Au1 Ge1 Y1 (#186) | r2SCAN meta-GGA | B0 100 GPa